cubic calcium difluoride, Sr dopant on a Ca site (Sr(Ca))
functional: r2SCAN meta-GGA
remark: this charge state isn't settled
shortest Sr–F separation, defect charge +1: 2.39 Å
displacement of Sr from the lattice site in charge state +1: 0.06 Å